Computed values

Q: What does DFT-LDA give for breithauptite (NiSb) (-1% [0001] uniaxial strain)?
A: The lowest optical phonon at the zone centre (negative if imaginary) is 136.3 cm⁻¹.

Task: estimate the DFT (PBEsol) result for zinc-blende AlAs (-3% isotropic strain within the (001) plane).
Answer: lowest optical phonon at the zone centre (negative if imaginary) 363.3 cm⁻¹ and mean electronic relative permittivity 9.516
When unstrained AlAs (zincblende, F-43m) is measured, the electronic permittivity is 8.18.

Task: estimate the DFT-LDA result for CaF2-type NiSi₂.
Answer: lowest optical phonon at the zone centre (negative if imaginary) 314.5 cm⁻¹

Task: estimate the DFT (PBEsol) result for Th₃Si₂ [P4/mbm, no. 127] (+2% isotropic strain within the (100) plane).
Answer: lowest optical phonon at the zone centre (negative if imaginary) 63.24 cm⁻¹

Q: What does PBE+D3(BJ) give for tetradymite-type Sb₂SeTe₂ (uniaxially strained by +2.25% along [112̄0], zero transverse strain)?
A: The lowest optical phonon at the zone centre (negative if imaginary) is 46.06 cm⁻¹.

Q: What does MACE-MPA-0 (machine-learned potential) give for Na₂Mn₃TaO₈ [R3̄m, no. 166] (remark: not the ground state)?
A: The lowest optical phonon at the zone centre (negative if imaginary) is -321.9 cm⁻¹.

Task: estimate the rigid-ion Morse (force field) result for hexagonal BaTiO₃ (+1% [11̄00] uniaxial strain).
Answer: lowest optical phonon at the zone centre (negative if imaginary) 67.39 cm⁻¹

Task: estimate the CHGNet 0.3.0 (machine-learned potential) result for GeSiO₄ [Pmn2₁, no. 31] (shear strain of +3% between the [001] and [100] directions).
Answer: lowest optical phonon at the zone centre (negative if imaginary) 155.4 cm⁻¹

Task: estimate the rev-vdW-DF2 result for BN [Fmm2] (-0.75% biaxial strain in the (010) plane).
Answer: lowest optical phonon at the zone centre (negative if imaginary) 740.3 cm⁻¹

Task: estimate the vdW-DF-C09 result for NiAs-type TiS.
Answer: lowest optical phonon at the zone centre (negative if imaginary) 249.5 cm⁻¹

Task: estimate the DFT-LDA result for NaLaO2 [R-3m].
Answer: lowest optical phonon at the zone centre (negative if imaginary) 108.4 cm⁻¹, mean electronic relative permittivity 3.893, long-wavelength refractive index (mean over directions) 1.973 and birefringence (extraordinary less ordinary index) -0.258

Task: estimate the DFT (PBE) result for chalcopyrite CuGaTe₂ (+1.6% biaxial strain in (001), no Poisson relaxation).
Answer: lowest optical phonon at the zone centre (negative if imaginary) 57.58 cm⁻¹

Task: estimate the PET-OMat-S+D3(BJ) (machine-learned potential) result for In₂Ga₄AlN₇ [Imm2, no. 44].
Answer: lowest optical phonon at the zone centre (negative if imaginary) 72.88 cm⁻¹

Task: estimate the r2SCAN meta-GGA result for wurtzite GaSb [P63mc].
Answer: lowest optical phonon at the zone centre (negative if imaginary) 40.18 cm⁻¹

Task: estimate the DFT-LDA result for Pb₅Ge₁₁ [P3m1, no. 156].
Answer: lowest optical phonon at the zone centre (negative if imaginary) 20.85 cm⁻¹

Task: estimate the DFT (PBEsol) result for a two-dimensional crystal of ZrS₂ (biaxial in-plane strain ε = -1%).
Answer: lowest optical phonon at the zone centre (negative if imaginary) 159.9 cm⁻¹